DFT results

r2SCAN gives the O_i–P_Ru defect pair in Ru [P63/mmc] (96-site cell, 3.31 Å separation, no common host neighbours, O with 4 Ru neighbours) a relaxation volume difference ΔΩ_rel (pair minus sum of isolated defects) of 0.8 Å3, a largest displacement among the host lattice atoms of 0.38 Å, a q_Bader(O) of -0.96 e, a minimum O-Ru distance of 1.88 Å, a q_Bader(P) of -0.33 e and a minimum P-Ru distance of 2.46 Å.
HSE06 ΔSCF on r²SCAN+rVV10 geometries predicts that a Cl atom (in C2H6ClSi; bonded to Si, and to Hf of the surface) of reacted SiMe2Cl2 (split into C2H6ClSi (on Hf and O) and Cl (on Hf)) on bare monoclinic HfO2(-111) (coverage 0.76 per nm²) (remark: its lab check passed, but had no case like this; other products may be lower) has a Cl 2p3/2 binding energy (referenced to the vacuum level of the adsorbate-free surface, calibrated to one measured line) of 205.26 eV.